Computed values

Within TPSS, B19 TiAu (Pmma) (-2% biaxial strain in the (100) plane) is found to have a calculated E_g of 0.00 eV. La2AsSe (P4/mmm) was studied in DFT-r2SCAN, where its electron-phonon resistivity at 300 K equals 20.9 uOhm cm. MgSc2Te4 (R-3m) was studied in r2SCAN+D3(BJ), where its average volume per atom equals 28.8 Å³ per atom. AgCuIn2Te4 (I-42m) (-2% biaxial strain in the (001) plane) was studied in DFT-r2SCAN, where its relative change in the (001) interplanar spacing equals 2.532 %. TiNb2C2 (Immm) was studied in r2SCAN+rVV10, where its formation energy equals -0.75 eV atom⁻¹. Rb2Ra2SO2 (C2/m) was studied in vdW-DF2, where its conduction-band effective mass equals 0.32 m0. BeCu2GeTe3Se (P1) was studied in DFT-r2SCAN, where its average volume per atom equals 24.2 Å³ per atom. Li2HgSnTeSe3 (Cm) was studied in HISS, where its calculated smallest direct gap equals 1.762 eV.